Calculated properties

DFT-r2SCAN gives the 11 O atoms (those within 4 Å of the defect) at an O vacancy (charge 0; the missing O was bonded to 2 Ga and 2 Zn; nearest metals Ga at 1.5 Å, Zn at 1.6 Å, Zn at 2.3 Å, Ga at 2.7 Å and Ga at 3.5 Å) in amorphous In-Ga-Zn-O (In:Ga:Zn = 1:3:6) (remark: not checked against measurements; a learned potential made the glass) a mean initial-state chemical shift in O 1s binding energy with respect to the same sites in the defect-free host of -0.06 eV.
r²SCAN ΔSCF on r²SCAN+rVV10 geometries gives a C atom (bonded to H, N and C; one of 2 alike) of intact adsorbed pyridine on α-Al₂O₃(11̄02) after hydroxylation, with 4.1 OH/nm² in terminal and 4.1 OH/nm² in bridging positions (coverage = 0.82/nm2) (remark: not checked against measurements) a C 1s CLS vs. C bound to H, N and another C in gas-phase C5H5N of -0.63 eV, an initial-state part of the C 1s shift (relative to C bonded to H, N and C in gaseous pyridine) of 0.47 eV and a final-state (screening) part of the C 1s shift (relative to C bonded to H, N and C in gaseous pyridine) of -1.10 eV.
CCSD(T)//ωB97X-D3(BJ) predicts that the vapor-phase ligand metathesis of TiHF₃ with SiH₄ giving TiH₂F₂ and SiH₃F (remark: not checked against measurements) has a H(products) − H(reactants) at 298 K of 92.4 kJ/mol.
DFT-HSE06 gives the Ti–Sn complex (TiHf–SnHf) in monoclinic hafnium oxide (space group P2₁/c) (charge -1, spin 1/2, about C1 symmetry, nucleus: O with 1 Hf at 2.01 Å, 1 Sn at 2.02 Å and 1 Ti at 2.06 Å, 2.06 Å from the atom with the most spin) a smallest-magnitude principal value of the ¹⁷O hyperfine tensor of 1.65 MHz, a principal component of A(¹⁷O) with the second-largest magnitude of 3.19 MHz, a largest-magnitude principal value of the ¹⁷O hyperfine tensor of 3.90 MHz and a core-polarisation term of the isotropic ¹⁷O HFCC of -1.25 MHz.
r²SCAN on HSE06 geometries gives the Nb–C complex (NbZr–CO) in monoclinic zirconia (space group P2₁/c) (charge 0, spin 1/2, on the O site with 4 Zr at a mean 2.21 Å, about C1 symmetry, nucleus: O with 3 Zr at 2.15 to 2.27 Å and 1 Nb at 2.23 Å, 2.54 Å from the atom with the most spin) (remark: this charge is never the stable one) a ¹⁷O quadrupole coupling constant of -1.65 MHz and a ∫(ρ↑ − ρ↓) dV over the atom's Voronoi cell of 0.064 electrons.
rev-vdW-DF2 predicts that H₂ adsorbed on Ir(111) already carrying 7.8 Cl adatoms per square nanometre (simulation cell of 1.03 nm² in the surface plane) (remark: this method missed its lab check on clean surfaces; the search may have missed a lower arrangement of the layer) has an adsorption energy E_ads (negative = bound) of -0.21 eV.
r²SCAN+rVV10 predicts that Nb/1T-HfS₂ monolayer with one upper-face S monovacancy (one Nb atom, no substrate) (remark: not checked against measurements) has an Eb(top→bottom) through the sheet, referenced to the landing site of 2.39 eV and an out-of-plane diffusion barrier across the sheet from the bottom side, from the landing site of 2.76 eV.
r²SCAN ΔSCF gives an In atom (neighbours O at 2.02, 2.13, 2.14, 2.16 and 2.42 Å; nearest metal Zn at 3.17 Å) in amorphous In-Ga-Zn-O (In:Ga:Zn = 2:1:2) (sample 7, generated by quenching, no defect introduced) (remark: not checked against measurements; a learned potential made the glass) an EB(In 3d) − ⟨EB(In 3d, defect-free film)⟩ of 0.17 eV.
DFT-PBEsol predicts that wurtzite-type ZnO with calcium substituted on 8.33% of the cation sites ((0001) thin film, in-plane biaxial strain -1%, one Zn₄₄Ca₄O₄₈ quasirandom supercell, homogeneous ferroelectric switching along the path through the planar h-BN-like configuration) (remark: not checked against measurements) has a ferroelectric switching energy barrier of 261.5 meV per formula unit, an energy of the switched state relative to the initial state, with the dopant sites unchanged of 0.1 meV per formula unit and a half of the polarisation reversal 2P_s along the c-axis of 85.9 μC cm⁻².
DLPNO-CCSD(T)/CBS//B3LYP-D4 plus ωB97M-V/SMD solvation predicts that the aqueous oxidation of the Si-Si bond of SiH3-SiH3 (a cluster model of silicon) by HO2⁻ (no further explicit waters, etchant at 1 mol/L, multistep oxidation) (remark: this method missed its lab check; the change with temperature is unreliable; with so few waters the barrier may be far off) has a log10(k_Eyring/s⁻¹) per bond at 80 °C with 1 mol/L etchant of 7.3.
HSE06 on r²SCAN geometries predicts that a Ga atom (bonded to 4 O; 3.47 Å from the defect) at interstitial H (charge +1; as a hydroxyl; nearest metals Ga at 2.4 Å, Zn at 2.5 Å, Ga at 2.6 Å, Ga at 3.0 Å and Ga at 3.1 Å) in non-crystalline Ga-Zn oxide of metal composition Ga:Zn = 2:1 (remark: such values missed their lab check; a learned potential made the glass) has a gallium-71 quadrupolar coupling C_Q of -16.5 MHz.
DLPNO-CCSD(T)/CBS//B3LYP-D4 plus ωB97M-V/SMD solvation gives the process SiF₃(SiH₂CH₃) + H₂O₂ → SiF₃(OSiH₂CH₃) + H₂O in the aqueous phase (undissociated solutes at 1 mol L⁻¹ in pure water, no explicit solvent molecules) (remark: checked against only a few measurements) a reaction Gibbs energy ΔrG at 25 °C of -559.4 kJ/mol.